DFT results

Mg1 S4 Ta2 (No. 44), conduction electrons by HSE06 + SOC → S at carrier concentration 1e+18 cm⁻³ and T = 600 K -442 μV/K, S at carrier concentration 1e+19 cm⁻³ and T = 600 K -426 μV/K, S at carrier concentration 1e+20 cm⁻³ and T = 600 K -243 μV/K, S at carrier concentration 1e+21 cm⁻³ and T = 600 K -93 μV/K
monoclinic Cu2SiS3 (No. 9), conduction electrons by r2SCAN + SOC → S at carrier concentration 1e+18 cm⁻³ and T = 600 K -557 μV/K, S at carrier concentration 1e+19 cm⁻³ and T = 600 K -368 μV/K, S at carrier concentration 1e+20 cm⁻³ and T = 600 K -224 μV/K, S at carrier concentration 1e+21 cm⁻³ and T = 600 K -122 μV/K
NbOF3 (Cmcm), electrons by HSE06 + SOC → S at carrier concentration 1e+18 cm⁻³ and T = 600 K -638 μV/K, S at carrier concentration 1e+19 cm⁻³ and T = 600 K -440 μV/K, S at carrier concentration 1e+20 cm⁻³ and T = 600 K -242 μV/K, S at carrier concentration 1e+21 cm⁻³ and T = 600 K -64 μV/K
Ge2 O7 Y2 (No. 12), conduction electrons by HSE06 + SOC → S at carrier concentration 1e+18 cm⁻³ and T = 600 K -481 μV/K, S at carrier concentration 1e+19 cm⁻³ and T = 600 K -286 μV/K, S at carrier concentration 1e+20 cm⁻³ and T = 600 K -115 μV/K
O2 Si1 (No. 20), hole carriers by r2SCAN + SOC → S at carrier concentration 1e+18 cm⁻³ and T = 600 K 773 μV/K, S at carrier concentration 1e+19 cm⁻³ and T = 600 K 575 μV/K, S at carrier concentration 1e+20 cm⁻³ and T = 600 K 377 μV/K, S at carrier concentration 1e+21 cm⁻³ and T = 600 K 186 μV/K
BaAl4O7 (Pnma), holes by r2SCAN + SOC (remark: The holes are so heavy that they may hop rather than move in bands, which the calculation assumes) → S at carrier concentration 1e+18 cm⁻³ and T = 600 K 830 μV/K, S at carrier concentration 1e+19 cm⁻³ and T = 600 K 632 μV/K, S at carrier concentration 1e+20 cm⁻³ and T = 600 K 434 μV/K, S at carrier concentration 1e+21 cm⁻³ and T = 600 K 235 μV/K
Mg1 N4 W1 Zn2 (No. 121), conduction electrons by HSE06 + SOC → S at carrier concentration 1e+18 cm⁻³ and T = 600 K -568 μV/K, S at carrier concentration 1e+19 cm⁻³ and T = 600 K -371 μV/K, S at carrier concentration 1e+20 cm⁻³ and T = 600 K -191 μV/K, S at carrier concentration 1e+21 cm⁻³ and T = 600 K -86 μV/K
orthorhombic MgGeN2 (Pna21), electrons by HSE06 + SOC → S at carrier concentration 1e+18 cm⁻³ and T = 600 K -413 μV/K, S at carrier concentration 1e+19 cm⁻³ and T = 600 K -222 μV/K, S at carrier concentration 1e+20 cm⁻³ and T = 600 K -75 μV/K